the gas-phase reaction Al(N(CH3)2)2(CH3) → AlH(N(CH3)2)(CH3) + CH3NCH2 was studied in transition-state theory on r²SCAN-D4//PBE0-D3(BJ) with Lindemann falloff (remark: the same calculation in ωB97M-V missed its lab check on main-group rates; the saddle lies below the separated products), where its log10 of the first-order rate constant in s⁻¹ at 300 °C under 100 Pa of N2 equals -1.6.